Compound & Space group & System & Method & Remark & Result & expt. \\
\hline
Sr4SSe3 & P2/c & neutral Sr vacancy (VSr) (next to 2 S and 4 Se), 32-atom cell, chemical potentials of the pure elements & BEEF-vdW & doubtful: it includes the strain energy of another functional's geometry & formation enthalpy 6.74 eV & - \\
Ag4AuSnBiSb & I212121 & - & PET-MAD-S 1.6 (machine-learned potential) & - & volume 21.3 Å³/atom & - \\
Ta4V4Pd & Cm & - & AM05 & - & calculated band gap 0.00 eV & - \\
Ru3CoAl4 & Fmmm & - & r²SCAN & - & length of lattice vector a 5.880 angstrom; unit cell dimension b 5.884 angstrom; c 11.85 angstrom; calculated density 7.614 g/cm³; average distance from each atom to its closest neighbor 2.543 angstrom; average bond length from Co to its 8 closest atoms 2.535 angstrom & - \\
HfZrO & P21/c & Ti substituting for Zr, 1 in 8 & r²SCAN & - & length of lattice vector a 5.527 angstrom; unit cell dimension b 5.134 angstrom; c 6.490 angstrom; average distance from the dopant site to its 3 nearest neighbors 2.228 angstrom; volume change per atom -1.419 % & - \\
Ag3Sn(100) & Imm2 & 7.8 Å slab & HSE & - & calculated band gap 0.00 eV & bulk Ag3Sn (Pmmn): band gap 0 eV (a metal, no gap) \\
Mg2Pd5Au5 & C2/m & - & r²SCAN & - & length of lattice vector a 12.04 angstrom; unit cell dimension b 4.028 angstrom; c 8.912 angstrom; calculated density 13.42 g/cm³; average distance from each atom to its closest neighbor 2.807 angstrom; cell angle beta (conventional cell) 116.3 degrees & - \\
Ba3ZrTa2O9 & P4/mmm & S substituting for O (SO) (site 2 of 4), substitution level 1/18 & GGA-PBEsol & - & density of states within about 0.4 eV of the Fermi energy 0.189 states/eV per atom & - \\
Ti2Co & - & (001) film, about 10 Å thick ({100} on the underlying cubic axes), with Nb for the outermost Ti & GGA-PBEsol & doubtful & density of states within about 0.2 eV of the Fermi energy 1.335 states/eV per atom; largest single-site spin moment (m_max) 0.862 μB & - \\
RuCo2Ni & R3m & - & PET-OMat-S (machine-learned potential) & - & Hill-averaged shear modulus G_H 106.1 GPa; VRH-averaged elastic modulus E 271.2 GPa; elastic stiffness c11 384.1 GPa; elastic stiffness c12 147.4 GPa; elastic stiffness c13 99.62 GPa; elastic stiffness c33 376.1 GPa & - \\
ZrTiGe & P-62m & (10-10) surface, 12.2 Å film & r²SCAN & - & average distance from each atom to its closest neighbor 2.677 angstrom; film thickness (nucleus to nucleus) 10.77 angstrom; shortest interatomic distance 2.575 angstrom & - \\
Ba3Sr3TiO8 & C2/m & - & rigid-ion Morse (force field) & doubtful: the cell and its end members may not have kept one structure & energy relative to the composition-weighted average of Sr6TiO8 and Ba6TiO8 in their Fm-3m forms 21.27 meV atom⁻¹ & - \\
Ti6C5O & C2/m & - & GGA-PBEsol & - & volume 9.8 Å³/atom & - \\
Mg14ZnGa & P-6m2 & neutral Zn interstitial, 48-atom cell & GGA-PBEsol & - & density of states within about 0.4 eV of the Fermi energy 0.389 states/eV per atom & - \\
ScNi2Zn10 & P-1 & Co substituting for Ni (CoNi), substitution level 1/4 & r²SCAN & - & density of states within about 0.4 eV of the Fermi energy 0.447 states/eV per atom & - \\
Ra2IrNiO6 & Fm-3m & neutral Ni interstitial, 30-atom cell & N12 & doubtful: the moment doesn't fit the electron count, so bands are partly filled on this k-mesh & net magnetic moment of the simulation cell (spin only) 4.898 μB; largest single-site spin moment (m_max) 1.418 μB & - \\
Hf2TiS6 & - & neutral S-on-Hf antisite in a sheet, 36-atom cell, from the pure elements & r²SCAN+D3(BJ) & doubtful: it includes the strain energy of another functional's geometry & formation enthalpy 6.65 eV & - \\
Ca2Ni2Ga3 & C2/m & (100) surface, 13.4 Å film & GAM & - & surface energy σ 0.89 J m-2 & - \\
CdSb2(0001) & P-3m1 & 16.4 Å slab & r²SCAN & - & vacuum work function 5.15 eV & - \\
CdHg3S4 & Pm-3m & - & RPA@r²SCAN & doubtful: the cell and its end members may not have kept one structure & energy relative to the composition-weighted average of CdS and HgS in their Fm-3m forms 8.527 meV atom⁻¹ & - \\
VNi8(100) & I4/mmm & 11.1 Å slab & r²SCAN & doubtful & density of states within about 0.2 eV of the Fermi energy 0.873 states/eV per atom; spin polarization near the Fermi level -64.74 %; largest single-site spin moment (m_max) 0.955 μB & - \\
Pd6Ag5Sn & P2/m & neutral Pd on the Ag site (PdAg) (next to 2 Ag, 8 Pd and 2 Sn), 24-atom simulation cell & r²SCAN & - & mean outward NN displacement Δr around the defect -0.011 angstrom; max. displacement of host atoms 0.071 angstrom & - \\
SrMgCu2Si2 & P-3m1 & Ag substituting for Mg, 1 in 4 & BLYP & - & density of states within about 0.4 eV of the Fermi energy 0.406 states/eV per atom & - \\
Cd4ZnSe2Te3(11-20) & R3m & 6.6 Å slab & PET-OMat-S+D3(BJ) (machine-learned potential) & - & surface energy σ 0.41 J m-2 & - \\
copper(I) tetracyanoborate (CuBC4N4) & P-43m & Mo substituting for Cu (MoCu), substitution level 1/4 & HSE & - & net magnetic moment of the simulation cell (spin only) 1 μB; largest single-site spin moment (m_max) 0.358 μB & - \\
Pd2BiTe3 & P-3m1 & Se substituting for Te (SeTe), substitution level 1/18 & HSE & - & ΔE_sub 0.14 eV & - \\
Rh3Ni7 & C2/m & - & GGA-PBEsol & without LO-TO splitting & maximum zone-center phonon frequency (no LO-TO splitting) 274 cm^-1 & - \\
Zn2In2S5 & R3m & Br substituting for S (next to 1 Zn), 1 in 20 & r²SCAN+D4 & - & ΔE_sub 0.75 eV & - \\
MnPt3Cu & Cmcm & - & GGA-PBEsol & not the ground state & formation energy -0.24 eV/atom & - \\
CaPtGe & P21/c & - & PET-OMAD-S (machine-learned potential) & without LO-TO splitting & maximum zone-center phonon frequency (no LO-TO splitting) 259 cm^-1 & - \\
Tl2ReCl6 & Fm-3m & Cd substituting for Tl (CdTl), substitution level 1/8 & GW (G0W0 from r²SCAN) & not the ground state; doubtful: the cell's symmetry or starting geometry may have kept it from a lower structure & calculated width of the largest electronic gap close to E_F 2.027 eV; calculated energy gap between occupied and unoccupied states 2.027 eV & - \\
tetradymite-type Bi2Te2Se & R-3m & Si substituting for Bi, 1 in 14 & rev-vdW-DF2 & doubtful: it includes the strain energy of another functional's geometry & ΔE_sub 1.33 eV & - \\